Calculated properties

Calculations on orthorhombic Rb4MgMoN4 (I222) with r2SCAN yield a magnetization M of 0.00 μB/atom.
With r2SCAN, we obtain for Sr3PdGa5 (P-62m) a magnetization M of 0.00 μB/atom.
Calculations on monoclinic CuScO2 (P2/c) with r2SCAN yield a magnetization M of 0.00 μB/atom.
Calculations on tetragonal scheelite BiVO4 (I41/a) with r²SCAN+rVV10 yield a magnetization M of 0.00 μB/atom.
With PBEsol, we obtain for hexagonal La3CuAl3Ge2 (P-62m) a magnetization M of 0.00 μB/atom.
Calculations on orthorhombic LiBeN (Pnma) with r²SCAN+rVV10 yield a magnetization M of 0.00 μB/atom.
Calculations on tetragonal Li5H (I4/mmm) with r2SCAN yield a magnetization M of 0.00 μB/atom.
Calculations on orthorhombic LiCa2NiN2 (Pmmm) with r²SCAN+rVV10 yield a magnetization M of 0.00 μB/atom.
With r2SCAN, we obtain for tetragonal SmBiV2O8 (I-4) (remark: 4f moments left out) a magnetization M of 0.00 μB/atom.
Calculations on tetragonal MgRhAl (P4/nmm) with r²SCAN+rVV10 (remark: the magnetic order is undecided) yield a magnetization M of 0.07 μB/atom.
Calculations on orthorhombic Cu2ZrSeS2 (Pmma) with r2SCAN yield a magnetization M of 0.00 μB/atom.
With r²SCAN+rVV10, we obtain for monoclinic NICl (C2/m) a magnetization M of 0.00 μB/atom.
With r²SCAN+rVV10, we obtain for GaSe (P-3m1) a magnetization M of 0.00 μB/atom.
Calculations on orthorhombic Sc2WO6 (P212121) with PBEsol yield a magnetization M of 0.00 μB/atom.
Calculations on orthorhombic ScCoH3 (Cmcm) with r2SCAN yield a magnetization M of 0.00 μB/atom.
With r2SCAN, we obtain for tetragonal Re3BeAlSi4 (I4mm) a magnetization M of 0.00 μB/atom.
Calculations on Sn2As (P-3m1) with r²SCAN+rVV10 yield a magnetization M of 0.00 μB/atom.
Calculations on rhombohedral GaBiPo (R-3m) with r²SCAN+rVV10 yield a magnetization M of 0.00 μB/atom.
Calculations on wolframite InTaO4 (P2/c) with optB86b-vdW yield a magnetization M of 0.00 μB/atom.
With r²SCAN+rVV10, we obtain for Cs2K7O3I3 (Cmmm) a magnetization M of 0.00 μB/atom.
With r2SCAN, we obtain for cubic MoN (Pm-3m) a magnetization M of 0.00 μB/atom.
Calculations on CaGa2I4 (Cmmm) with r²SCAN+rVV10 yield a magnetization M of 0.00 μB/atom.
With r²SCAN+rVV10, we obtain for hexagonal KTaO2 (P-6m2) a magnetization M of 0.00 μB/atom.
Calculations on monoclinic Pb2HgO2F2 (C2/m) with r²SCAN+rVV10 yield a magnetization M of 0.00 μB/atom.